Calculated properties

* wurtzite aluminium nitride, Al-site vacancy adjacent to a substitutional Zr impurity at the Al site (V_Al–Zr_Al), charge -1, spin 1/2, about C1 symmetry: DD-PBE0 on HSE06 geometries total aluminum spin population 0.01 electrons, total nitrogen spin population 0.99 electrons, total zirconium spin population 0.00 electrons
* H/4H-SiC(0001) at a coverage of one H on every surface Si site, etch step (*C)3Si• + COF2(g) → (*C)3SiF + COF(g) (the dangling bond taking F from COF2), 0.98 nm² cell: HSE06-D3(BJ)//r²SCAN+rVV10 with a CCSD(T) cluster correction (remark: not checked against measurements; on the hexagonally stacked one of this polytype's two terraces) initial-state adsorption energy Ead (negative for binding) -0.15 eV, E(separated products) − E(separated reactants) -1.52 eV, final-state energy relative to the separated reactants (products still adsorbed) -1.67 eV, desorption energy of the gas-phase product 0.16 eV
* the reaction Rh(EtCp)(chd)* + O* → Rh(cyclo[CH2CHCHCHCHCH])(EtCp)* + OH* on Rh(100), chd: 1,3-cyclohexadiene: rev-vdW-DF2 (remark: this method puts whole depositions too far uphill; an adsorbate's ring lies on the surface, and has nearly left its metal) surface reaction energy ΔE, each adsorbate in its own cell -3.50 eV
* tetragonal (P42/nmc) Hf0.5Zr0.5O2, clamped to the polar phase's (101) plane at -1% biaxial strain, in its own lowest orientation, one quasi-random Hf16Zr16O64 cell: r²SCAN+rVV10 mean bond length around Hf 2.134 Å, mean bond length around O 2.140 Å
* α-cristobalite SiO2(101) with 4.9 single silanols per nm², reaction O-H* + Ir(EtCp)(cod) → O-Ir(cod)* + EtCpH (first ligand exchange; cod = 1,5-cyclooctadiene), 1.63 nm² cell: rev-vdW-DF2//r²SCAN+rVV10 (remark: r2SCAN+rVV10 missed its lab check on barriers; the path ends above the lowest product, and the step's own rise may be far lower; the saddle may be that of another motion) maximum uphill energy along the full pathway through desorption, from any state to any later one 2.28 eV
* interstitial H near the interface of SiO2 on Si(111), 0.8 Å into the Si from interface 1, bonded to 2 Si at charge +1, bonded to 1 Si at charge -1: HSE06 (remark: one site in one model; its depth differs with its charge; this method missed its lab check; includes rebonding) ΔQ (+1/-1) 5.6 amu^½ Å
* aqueous cleavage of the Si-Si bond of Si(OH)-Si at a corner of a ten-atom cage cut from silicon and capped with H, as on a (111) face (a cluster model of silicon) by water (helped by NH3), 3 further explicit waters, etchant at 1 mol/L, direct path with no adduct: LC-ωPBE-D3(BJ)/SMD//B3LYP-D4 (remark: this method missed its lab check) Δ‡G at 25 °C (greatest increase from the reactants or any preceding local minimum) 68.0 kJ mol⁻¹, log10 of the reaction rate per bond in 1/s from the Eyring equation at 25 °C with 1 M etchant 0.9
* non-crystalline In–Ga–Zn oxide with [In]:[Ga]:[Zn] = 2:1:3, O atom (bonded to 2 In and 2 Zn at 1.99 to 2.18 Å) (the higher in coupling of 2 such), defect-free, quenched sample 4: r²SCAN (remark: such values missed their lab check; a learned potential made the glass) ¹⁷O QCC (C_Q) 3.11 MHz, quadrupolar asymmetry 0.37
* amorphous Ga-Zn oxide (Ga:Zn = 1:1), O atom (bonded to 4 Zn; 3.14 Å from the defect) at an O vacancy holding one H (charge +1; as H on metal; the missing O was bonded to 2 Ga and 1 Zn; nearest metals Ga at 1.8 Å, Zn at 2.1 Å, Ga at 2.8 Å, Zn at 2.9 Å and Ga at 3.2 Å): HSE06 on r²SCAN geometries (remark: such values missed their lab check; a learned potential made the glass) ¹⁷O QCC (C_Q) -3.72 MHz
* InGaZnO4 (amorphous), Zn atom (with a share of the trapped electrons; neighbours O at 1.97 and 2.03 Å; nearest metal Zn at 2.47 Å; 1.23 Å from the defect) at an O vacancy with one H 2.7 Å away (charge -1; as H on metal; the missing O was bonded to 1 In and 2 Zn; the metals nearest to the vacant site are Zn at 1.2 Å, Zn at 1.8 Å, In at 2.3 Å, Ga at 2.9 Å and Ga at 2.9 Å): r²SCAN ΔSCF (remark: not checked against measurements; a learned potential made the glass; metals trap two of the electrons, and in HSE06 such forms are almost never as stable as charge +1; without the cell's charged background, about 0.2 eV higher per unit of positive charge) ΔEB(Zn 2p) with respect to the pristine-film Zn average 0.46 eV
* a single Ir adatom on Pt(111): transition-state theory on RPBE with r²SCAN+rVV10's prefactor (remark: the same calculation in r2SCAN+rVV10 missed its lab check on barriers; the prefactor is assumed, and may be tenfold off) kex per path, adatom ↔ surface atom (T = 25 °C) 0.00050 s⁻¹, kex per path, adatom ↔ surface atom (T = 100 °C) 0.75 s⁻¹, kex per path, adatom ↔ surface atom (T = 250 °C) 3100 s⁻¹, kex per path, adatom ↔ surface atom (T = 400 °C) 310000 s⁻¹
* NaTaO3 crystallized in a perovskite lattice, (111) film at +2% biaxial strain, space group P21/c, pseudocubic axes a ≤ b ≤ c: PBEsol (remark: the same calculation in PBEsol on the r2SCAN+rVV10 structure missed its lab check) high-frequency dielectric constant along a 5.30, b-axis optical permittivity 5.30, optical dielectric constant along the c axis 5.32
* otherwise H-passivated Si(001)-(2×1) surface, band of the Si-C stretch of CH3 bonded to Si (one mode per cell) at the reacting site after the step SiH3CH3(g) → SiH3* + CH3* (at the two atoms of one dimer (bare Si and bare Si)), 2.4 nm² cell: PBEsol (remark: the product may have lower forms) ⟨d⟩ of the stretching bonds 1.898 Å
* TiTaN2 (I41/amd), Be on Ta's site, an ordered alloy: RPBE on r²SCAN geometries (remark: not checked against measurements) defect formation energy of dissolved Be, chemical potentials fixed by bulk Be and bulk Ta 0.42 eV
* SiO2 on (1-100)-oriented SiC (4H polytype), C atom (bonded to 1 C at 1.33 Å and 3 Si at 1.97 to 1.99 Å; bonded to the added C; 0.2 Å into the 4H-SiC from the interface) at interstitial C (charge 0; 1.0 Å into the amorphous SiO2 from the interface) in a stack: PBEsol ΔSCF on HSE06 geometries (remark: atoms' shifts narrowly missed their lab check; one small model of the interface; includes a wider rearrangement of the stack; atoms move off their sites) C 1s core-level shift (CLS) referenced to the same atom in the defect-free cell 0.70 eV, ΔEB^initial(C 1s) vs. the same atom without the defect 0.49 eV, final-state contribution to the C 1s core-level shift relative to the same atom without the defect 0.21 eV
* Pca2₁ HfO2 with Mg on 3.12% and Ta on 6.25% of the cation sites, stress-free, one quasi-random Hf29Ta2MgO64 cell, uniform polarization reversal through the tetragonal structure: PBEsol (remark: the same calculation in r2SCAN+rVV10 missed its lab check; real films switch at far lower fields) intrinsic Ec from the steepest slope of the path (forward) 16.5 MV/cm, backward intrinsic coercive field (maximum-slope estimate from the switching path) 16.7 MV/cm